Calculated properties

compound; symmetry; system; method; result
tetragonal ordered YSc0.5In0.5N2; P4/mmm, No. 123; (001) biaxial strain, ε_∥ = -1.5%, ε_⊥ = 0; PET-MAD-S 1.6 (machine-learned potential); "energy relative to the unstrained cell 8.291 meV/atom; mean in-plane stress, positive in tension -6.866 GPa"
InN; -; ε = -2.4% along [11-20], all other strain components zero; vdW-DF2; "energy relative to the unstrained cell 5.889 meV/atom; uniaxial stress, positive in tension -4.435 GPa"
orthorhombic InGa3NP2As; Pmm2, No. 25; -1.5% biaxial strain parallel to (001); DFT-r2SCAN; "energy relative to the unstrained cell 3.971 meV/atom; mean in-plane stress, positive in tension -2.217 GPa"
zinc-blende ZnS; F-43m; -2% uniaxial strain along [001]; Stillinger-Weber (force field); "energy relative to the unstrained cell 1.336 meV/atom; uniaxial stress, positive in tension -1.084 GPa"